Computed values

With r²SCAN-D4//ωB97X-D3(BJ), we obtain for the gas-phase dissociative electron attachment e⁻ + WO2Et2 → WO2Et + C2H5⁻ (remark: not checked against measurements) a thermochemical threshold energy at 0 K of 3.47 eV.

Calculations on the dipolar dissociation (DD) channel e⁻ + PO2H → [PO2]⁻ + H⁺ + e⁻ (gas phase) with PBE0-D3(BJ)//ωB97X-D3(BJ) (remark: not checked against measurements) yield a thermochemical threshold energy at 0 K of 13.71 eV.

Calculations on dissociative electron capture by (CH2SiH3)2 in the gas phase giving SiH3CH2CH2 + SiH3⁻ (parent molecule: 1,4-disilabutane) with CCSD(T)//ωB97X-D3(BJ) (remark: not checked against measurements) yield a thermochemical threshold energy at 0 K of 2.13 eV.

With PBE0-D3(BJ)//ωB97X-D3(BJ), we obtain for the gas-phase dissociative ionization e⁻ + Rh(C5Me5)(C2H4) → Rh(C5Me5) + C2H4⁺ + 2 e⁻ (remark: not checked against measurements) a thermochemical threshold energy at 0 K of 12.31 eV.

With ωB97M-V//ωB97X-D3(BJ), we obtain for the gas-phase dissociative ionization e⁻ + GeF4(NHMe2) → GeF4 + HNMe2⁺ + 2 e⁻ (remark: not checked against measurements) a thermochemical threshold energy at 0 K of 9.18 eV.

Calculations on the gas-phase dissociative electron attachment e⁻ + SiI(OMe)3 → Si(OMe)3 + I⁻ with PBE0-D3(BJ)//ωB97X-D3(BJ) (remark: not checked against measurements) yield a thermochemical threshold energy at 0 K of 0.60 eV.

With PBE0-D3(BJ)//ωB97X-D3(BJ), we obtain for the gas-phase dissociative electron attachment e⁻ + Co(EtCp) → Co⁻ + EtCp (remark: not checked against measurements) a thermochemical threshold energy at 0 K of 1.82 eV.

Calculations on the electron-attachment-induced fragmentation of vapor-phase SiFClBr into SiFBr⁻ and neutral Cl with r²SCAN-D4//ωB97X-D3(BJ) (remark: not checked against measurements) yield a thermochemical threshold energy at 0 K of 1.99 eV.

Calculations on ion-pair production in the gas phase (e + TaCl2(OH) → TaCl2⁺ + OH⁻ + e) with PBE0-D3(BJ)//ωB97X-D3(BJ) (remark: not checked against measurements; a ground state's spin is unsure) yield a thermochemical threshold energy at 0 K of 11.43 eV.

Calculations on the gas-phase ion-pair formation e⁻ + GeMe3(NHMe) → GeMe2(NHMe)⁺ + CH3⁻ + e⁻ with ωB97M-V//ωB97X-D3(BJ) (remark: not checked against measurements) yield a thermochemical threshold energy at 0 K of 9.02 eV.

Calculations on the electron-induced cleavage of a free AlO(OH) molecule into neutral AlO, the OH⁺ fragment ion and 2 outgoing electrons with CCSD(T)//ωB97X-D3(BJ) (remark: not checked against measurements) yield a thermochemical threshold energy at 0 K of 17.78 eV.

Calculations on the electron-attachment-induced fragmentation of vapor-phase TaH2Cl into TaH2⁻ and neutral Cl with CCSD(T)//ωB97X-D3(BJ) (remark: not checked against measurements; a ground state's spin is unsure) yield a thermochemical threshold energy at 0 K of 4.19 eV.

Calculations on the gas-phase dissociative electron attachment e⁻ + PH2(OtBu) → PH(OtBu)⁻ + H with PBE0-D3(BJ)//ωB97X-D3(BJ) (remark: not checked against measurements) yield a thermochemical threshold energy at 0 K of 2.38 eV.

Calculations on the gas-phase ion-pair formation e⁻ + Se(SiMe3)Cl → SeCl⁻ + SiMe3⁺ + e⁻ with CCSD(T)//ωB97X-D3(BJ) (remark: not checked against measurements) yield a thermochemical threshold energy at 0 K of 7.20 eV.

Calculations on the gas-phase dissociative ionization e⁻ + SiMe2(OSiMe3)2 → (CH3)2SiOSi(CH3)2OSi(CH3)3⁺ + CH3 + 2 e⁻ (parent molecule: octamethyltrisiloxane) with ωB97M-V//ωB97X-D3(BJ) (remark: not checked against measurements) yield a thermochemical threshold energy at 0 K of 9.52 eV.

With CCSD(T)//ωB97X-D3(BJ), we obtain for the gas-phase dissociative ionization e⁻ + IrH(PF3) → IrH + PF3⁺ + 2 e⁻ (remark: not checked against measurements; includes a large, rough spin-orbit shift) a thermochemical threshold energy at 0 K of 13.78 eV.

With ωB97M-V//ωB97X-D3(BJ), we obtain for the gas-phase dissociative ionization e⁻ + TaCl3(OMe) → TaCl2(OMe)⁺ + Cl + 2 e⁻ (remark: not checked against measurements) a thermochemical threshold energy at 0 K of 11.19 eV.

Calculations on the gas-phase dissociative electron attachment e⁻ + Zr(OMe)4(CO) → Zr(OMe)3(CO)⁻ + OCH3 with B2GP-PLYP-D3(BJ)//ωB97X-D3(BJ) (remark: not checked against measurements) yield a thermochemical threshold energy at 0 K of 3.67 eV.

With r²SCAN-D4//ωB97X-D3(BJ), we obtain for the electron-attachment-induced fragmentation of vapor-phase NFBr into NF⁻ and neutral Br (remark: not checked against measurements) a thermochemical threshold energy at 0 K of 1.53 eV.

With B2GP-PLYP-D3(BJ)//ωB97X-D3(BJ), we obtain for the gas-phase dissociative electron attachment e⁻ + Me2S2 → CH3SS⁻ + CH3 (parent molecule: dimethyl disulfide) (remark: not checked against measurements) a thermochemical threshold energy at 0 K of 0.74 eV.

With ωB97M-V//ωB97X-D3(BJ), we obtain for the gas-phase dissociative electron attachment e⁻ + AlCl2(OMe) → AlCl(OMe) + Cl⁻ (remark: not checked against measurements) a thermochemical threshold energy at 0 K of 1.52 eV.

Calculations on electron-impact ion-pair formation from gas-phase MoCl(CO)5 producing MoCl(CO)4⁻ and CO⁺ with B2GP-PLYP-D3(BJ)//ωB97X-D3(BJ) (remark: not checked against measurements) yield a thermochemical threshold energy at 0 K of 11.49 eV.

Calculations on the polar dissociation of an isolated BH2I molecule to BH2⁺ and I⁻ by electron impact with ωB97M-V//ωB97X-D3(BJ) (remark: not checked against measurements) yield a thermochemical threshold energy at 0 K of 8.90 eV.

Calculations on the gas-phase dissociative electron attachment e⁻ + BH2(OEt) → BH(OEt) + H⁻ with CCSD(T)//ωB97X-D3(BJ) (remark: not checked against measurements) yield a thermochemical threshold energy at 0 K of 3.71 eV.